{"compound": "TaMnMoP3", "space_group": "R3", "method": "PBE", "orientationally averaged ρλ figure of merit [10⁻¹⁶ Ω m²]": 15.39, "ρ0λ within the basal plane [10⁻¹⁶ Ω m²]": 19.39, "out-of-plane (c-axis) ρλ product [10⁻¹⁶ Ω m²]": 10.89}
{"compound": "HfV2N3 (hafnium vanadium nitride)", "space_group": "P-3m1", "system": "in the HfZr2N3 lattice", "method": "PBEsol", "orientationally averaged ρλ figure of merit [10⁻¹⁶ Ω m²]": 16.81, "ρ0λ within the basal plane [10⁻¹⁶ Ω m²]": 13.92, "out-of-plane (c-axis) ρλ product [10⁻¹⁶ Ω m²]": 28.75}
{"compound": "TiNiCoAl", "space_group": "P4mm", "system": "on the lattice of TiRhCoAl", "method": "PBE", "orientationally averaged ρλ figure of merit [10⁻¹⁶ Ω m²]": 12.08, "ρ0λ within the basal plane [10⁻¹⁶ Ω m²]": 11.23, "out-of-plane (c-axis) ρλ product [10⁻¹⁶ Ω m²]": 14.23}
{"compound": "CCrN2Ti2", "space_group": "P3m1", "method": "PBE", "orientationally averaged ρλ figure of merit [10⁻¹⁶ Ω m²]": 18.34, "ρ0λ within the basal plane [10⁻¹⁶ Ω m²]": 17.27, "out-of-plane (c-axis) ρλ product [10⁻¹⁶ Ω m²]": 20.93}
{"compound": "TaMoN2 (tantalum molybdenum nitride)", "space_group": "P-6m2", "method": "PBEsol", "orientationally averaged ρλ figure of merit [10⁻¹⁶ Ω m²]": 8.748, "ρ0λ within the basal plane [10⁻¹⁶ Ω m²]": 9.085, "out-of-plane (c-axis) ρλ product [10⁻¹⁶ Ω m²]": 8.142, "νH": 0.269, "polycrystalline longitudinal sound velocity [km s⁻¹]": 7.166, "isotropic aggregate VS [km s⁻¹]": 4.026}
{"compound": "NbCrN2", "space_group": "P3m1", "method": "PBE", "orientationally averaged ρλ figure of merit [10⁻¹⁶ Ω m²]": 12.53, "ρ0λ within the basal plane [10⁻¹⁶ Ω m²]": 13.57, "out-of-plane (c-axis) ρλ product [10⁻¹⁶ Ω m²]": 10.86}
{"compound": "intermetallic TiCuNi2", "space_group": "R3m", "method": "PBEsol", "orientationally averaged ρλ figure of merit [10⁻¹⁶ Ω m²]": 7.449, "ρ0λ within the basal plane [10⁻¹⁶ Ω m²]": 6.120, "out-of-plane (c-axis) ρλ product [10⁻¹⁶ Ω m²]": 13.17}
{"compound": "ZrWN (zirconium tungsten nitride)", "space_group": "P3m1", "method": "PBE", "orientationally averaged ρλ figure of merit [10⁻¹⁶ Ω m²]": 13.53, "ρ0λ within the basal plane [10⁻¹⁶ Ω m²]": 13.94, "out-of-plane (c-axis) ρλ product [10⁻¹⁶ Ω m²]": 12.78, "νH": 0.283, "polycrystalline longitudinal sound velocity [km s⁻¹]": 5.838, "isotropic aggregate VS [km s⁻¹]": 3.209}
{"compound": "IrCu", "space_group": "P-6m2", "method": "PBEsol", "orientationally averaged ρλ figure of merit [10⁻¹⁶ Ω m²]": 6.430, "ρ0λ within the basal plane [10⁻¹⁶ Ω m²]": 5.900, "out-of-plane (c-axis) ρλ product [10⁻¹⁶ Ω m²]": 7.838, "νH": 0.340, "polycrystalline longitudinal sound velocity [km s⁻¹]": 4.922, "isotropic aggregate VS [km s⁻¹]": 2.425}
{"compound": "L10 AuCu", "space_group": "P4/mmm", "method": "PBE", "orientationally averaged ρλ figure of merit [10⁻¹⁶ Ω m²]": 8.603, "ρ0λ within the basal plane [10⁻¹⁶ Ω m²]": 8.362, "out-of-plane (c-axis) ρλ product [10⁻¹⁶ Ω m²]": 9.129, "νH": 0.383, "polycrystalline longitudinal sound velocity [km s⁻¹]": 3.617, "isotropic aggregate VS [km s⁻¹]": 1.575}
{"compound": "TiMoN (titanium molybdenum nitride)", "space_group": "P3m1", "method": "PBEsol", "orientationally averaged ρλ figure of merit [10⁻¹⁶ Ω m²]": 11.30, "ρ0λ within the basal plane [10⁻¹⁶ Ω m²]": 11.68, "out-of-plane (c-axis) ρλ product [10⁻¹⁶ Ω m²]": 10.61, "νH": 0.272, "polycrystalline longitudinal sound velocity [km s⁻¹]": 7.602, "isotropic aggregate VS [km s⁻¹]": 4.256}
{"compound": "SrFe2Bi2", "space_group": "I4/mmm", "method": "PBEsol", "orientationally averaged ρλ figure of merit [10⁻¹⁶ Ω m²]": 21.99, "ρ0λ within the basal plane [10⁻¹⁶ Ω m²]": 15.77, "out-of-plane (c-axis) ρλ product [10⁻¹⁶ Ω m²]": 104.6}